When SiO2 (cristobalite) is measured, the formation enthalpy is -909.5 kJ/mol (298 K, marked uncertain). Calculations on hexagonal silicon(IV) oxide (SiO2) (P6222) with WC (remark: doubtful: it includes the strain energy of another functional's geometry) yield a formation enthalpy of -2.82 eV atom⁻¹.

With AM05, we obtain for Ge2BiSbTeSe4 (Cm) (remark: doubtful: it includes the strain energy of another functional's geometry) a formation enthalpy of -0.22 eV atom⁻¹.

Calculations on a two-dimensional crystal of monoclinic HfPtSe2Te2 (Pm) (1L) with optB88-vdW (remark: doubtful: it includes the strain energy of another functional's geometry) yield a formation enthalpy of -0.57 eV atom⁻¹.

Calculations on a two-dimensional crystal of HfSnSe3S with PBEsol (remark: doubtful: it includes the strain energy of another functional's geometry) yield a formation enthalpy of -0.81 eV atom⁻¹.